Simulation summary

Crystal	Space group	Method	Result	measured
Ca2IBr3	R-3m	r2SCAN+rVV10 shifted to the HSE06 gap	long-wavelength limit of the optical refractive index n_∞ 1.80; electronic contribution to the dielectric constant 3.25; refractive index at 589 nm 1.84; long-wavelength refractive-index anisotropy 0.019; birefringence (λ = 589 nm) 0.021; Abbe number 32	-
monoclinic Tl2NdSmSe4	P2/m, No. 10	r2SCAN+rVV10 shifted to the HSE06 gap	long-wavelength limit of the optical refractive index n_∞ 2.73; electronic contribution to the dielectric constant 7.48; refractive index at 589 nm 3.00; long-wavelength refractive-index anisotropy 0.048; birefringence (λ = 589 nm) 0.062; direct-transition absorption onset at α = 1 × 10⁴ cm⁻¹ 2.66 eV	-
tetragonal Tl3CoCl5	I4/mcm, No. 140	r2SCAN+U+rVV10 shifted to the HSE06 gap	long-wavelength limit of the optical refractive index n_∞ 2.03; electronic contribution to the dielectric constant 4.13; refractive index at 589 nm 2.10; long-wavelength refractive-index anisotropy 0.037; birefringence (λ = 589 nm) 0.044; Abbe number 22	-
Na2MoCl6	R-3	r2SCAN+U+rVV10 shifted to the HSE06 gap	long-wavelength limit of the optical refractive index n_∞ 1.95; electronic contribution to the dielectric constant 3.78; refractive index at 589 nm 2.00; long-wavelength refractive-index anisotropy 0.004; birefringence (λ = 589 nm) 0.076; direct-transition absorption onset at α = 1 × 10⁴ cm⁻¹ 1.64 eV	-
monoclinic CsK2Tl3F6	C2/m, No. 12	r2SCAN shifted to the HSE06 gap	long-wavelength limit of the optical refractive index n_∞ 1.74; electronic contribution to the dielectric constant 3.03; refractive index at 589 nm 1.78; long-wavelength refractive-index anisotropy 0.036; birefringence (λ = 589 nm) 0.047; Abbe number 25	-
Ca5GeBi2	Pnma	r2SCAN shifted to the HSE06 gap + SOC	long-wavelength limit of the optical refractive index n_∞ 3.58; electronic contribution to the dielectric constant 12.8; refractive index at 589 nm 4.06; long-wavelength refractive-index anisotropy 0.061; birefringence (λ = 589 nm) 0.304; direct-transition absorption onset at α = 1 × 10⁴ cm⁻¹ 0.71 eV	-
tetragonal CmMnSbO	P4/nmm, No. 129	r2SCAN shifted to the HSE06 gap	long-wavelength limit of the optical refractive index n_∞ 3.25; electronic contribution to the dielectric constant 10.6; refractive index at 589 nm 3.99; long-wavelength refractive-index anisotropy 0.191; birefringence (λ = 589 nm) 0.074; direct-transition absorption onset at α = 1 × 10⁴ cm⁻¹ 1.35 eV	-
trigonal TlSrGaF6	P312, No. 149	r2SCAN shifted to the HSE06 gap	long-wavelength limit of the optical refractive index n_∞ 1.51; electronic contribution to the dielectric constant 2.30; refractive index at 589 nm 1.53; long-wavelength refractive-index anisotropy 0.014; birefringence (λ = 589 nm) 0.015; Abbe number 46	-
tetragonal GdDyCu2O2S2	P4mm, No. 99	r2SCAN shifted to the HSE06 gap	long-wavelength limit of the optical refractive index n_∞ 2.50; electronic contribution to the dielectric constant 6.27; refractive index at 589 nm 2.64; long-wavelength refractive-index anisotropy 0.100; birefringence (λ = 589 nm) 0.134; direct-transition absorption onset at α = 1 × 10⁴ cm⁻¹ 2.78 eV	-
BaGa2O4	P6322	r2SCAN shifted to the HSE06 gap	long-wavelength limit of the optical refractive index n_∞ 1.75; electronic contribution to the dielectric constant 3.06; refractive index at 589 nm 1.77; long-wavelength refractive-index anisotropy 0.023; birefringence (λ = 589 nm) 0.025; Abbe number 41	-
trigonal Ba5O4(OH)2	P-3m1, No. 164	r2SCAN+rVV10 shifted to the HSE06 gap	long-wavelength limit of the optical refractive index n_∞ 1.83; electronic contribution to the dielectric constant 3.34; refractive index at 589 nm 1.86; long-wavelength refractive-index anisotropy 0.008; birefringence (λ = 589 nm) 0.011; Abbe number 30	-
monoclinic FrRbVS3	C2/m, No. 12	r2SCAN+rVV10 shifted to the HSE06 gap	long-wavelength limit of the optical refractive index n_∞ 2.10; electronic contribution to the dielectric constant 4.41; refractive index at 589 nm 2.28; long-wavelength refractive-index anisotropy 0.293; birefringence (λ = 589 nm) 0.483; direct-transition absorption onset at α = 1 × 10⁴ cm⁻¹ 2.16 eV	-
monoclinic Li2CaThS4	P2/m, No. 10	r2SCAN shifted to the HSE06 gap	long-wavelength limit of the optical refractive index n_∞ 2.28; electronic contribution to the dielectric constant 5.20; refractive index at 589 nm 2.39; long-wavelength refractive-index anisotropy 0.092; birefringence (λ = 589 nm) 0.104; Abbe number 15	-
Ba2Cu2Te2S	C2/m	r2SCAN+rVV10 shifted to the HSE06 gap	long-wavelength limit of the optical refractive index n_∞ 2.74; electronic contribution to the dielectric constant 7.48; refractive index at 589 nm 3.11; long-wavelength refractive-index anisotropy 0.122; birefringence (λ = 589 nm) 0.271; direct-transition absorption onset at α = 1 × 10⁴ cm⁻¹ 1.83 eV	-
monoclinic HgI3	C2, No. 5	r2SCAN+rVV10 shifted to the HSE06 gap	long-wavelength limit of the optical refractive index n_∞ 2.51; electronic contribution to the dielectric constant 6.30; refractive index at 589 nm 2.91; long-wavelength refractive-index anisotropy 0.810; birefringence (λ = 589 nm) 1.320; direct-transition absorption onset at α = 1 × 10⁴ cm⁻¹ 2.50 eV	-
β-copper(I) iodide	P-3m1, No. 164	r2SCAN+rVV10 shifted to the HSE06 gap	long-wavelength limit of the optical refractive index n_∞ 2.32; electronic contribution to the dielectric constant 5.39; refractive index at 589 nm 2.43; long-wavelength refractive-index anisotropy 0.071; birefringence (λ = 589 nm) 0.082; Abbe number 16	CuI (cubic, F-43m): refractive index = 2.346 (at 589 nm); CuI (zincblende, F-43m): electronic permittivity = 5.5
monoclinic GaV2Cl6	C2/m, No. 12	r2SCAN+U+rVV10 shifted to the HSE06 gap	long-wavelength limit of the optical refractive index n_∞ 2.16; electronic contribution to the dielectric constant 4.67; refractive index at 589 nm 2.73; long-wavelength refractive-index anisotropy 0.467; birefringence (λ = 589 nm) 1.126; direct-transition absorption onset at α = 1 × 10⁴ cm⁻¹ 1.76 eV	-
Li4SrBi2	R-3m	r2SCAN shifted to the HSE06 gap	long-wavelength limit of the optical refractive index n_∞ 3.10; electronic contribution to the dielectric constant 9.59; refractive index at 589 nm 4.20; long-wavelength refractive-index anisotropy 0.068; birefringence (λ = 589 nm) 0.279; direct-transition absorption onset at α = 1 × 10⁴ cm⁻¹ 1.51 eV	-
Hg3PI3	Pm	r2SCAN+rVV10 shifted to the HSE06 gap	long-wavelength limit of the optical refractive index n_∞ 2.67; electronic contribution to the dielectric constant 7.11; refractive index at 589 nm 3.05; long-wavelength refractive-index anisotropy 0.103; birefringence (λ = 589 nm) 0.159; direct-transition absorption onset at α = 1 × 10⁴ cm⁻¹ 1.65 eV	-
trigonal CsCaScBr6	P312, No. 149	r2SCAN+rVV10 shifted to the HSE06 gap	long-wavelength limit of the optical refractive index n_∞ 1.71; electronic contribution to the dielectric constant 2.93; refractive index at 589 nm 1.75; long-wavelength refractive-index anisotropy 0.006; birefringence (λ = 589 nm) 0.007; Abbe number 27	-
monoclinic Na3NdTb2Se6	C2/m, No. 12	r2SCAN+rVV10 shifted to the HSE06 gap	long-wavelength limit of the optical refractive index n_∞ 2.38; electronic contribution to the dielectric constant 5.68; refractive index at 589 nm 2.55; long-wavelength refractive-index anisotropy 0.137; birefringence (λ = 589 nm) 0.187; Abbe number 10	-
tetragonal Ba2HTeF	I-4m2, No. 119	r2SCAN+rVV10 shifted to the HSE06 gap	long-wavelength limit of the optical refractive index n_∞ 2.17; electronic contribution to the dielectric constant 4.69; refractive index at 589 nm 2.29; long-wavelength refractive-index anisotropy 0.040; birefringence (λ = 589 nm) 0.047; direct-transition absorption onset at α = 1 × 10⁴ cm⁻¹ 3.03 eV	-
Rb2PaAt6	Fm-3m	r2SCAN+rVV10 shifted to the HSE06 gap	long-wavelength limit of the optical refractive index n_∞ 1.96; electronic contribution to the dielectric constant 3.82; refractive index at 589 nm 2.01; Abbe number 23; direct-transition absorption onset at α = 1 × 10⁴ cm⁻¹ 4.14 eV; calculated absorption threshold measured from the band-gap energy 1.01 eV	-
MgS2O7	P-1	r2SCAN shifted to the HSE06 gap	long-wavelength limit of the optical refractive index n_∞ 1.54; electronic contribution to the dielectric constant 2.36; refractive index at 589 nm 1.55; long-wavelength refractive-index anisotropy 0.008; birefringence (λ = 589 nm) 0.008; Abbe number 83	-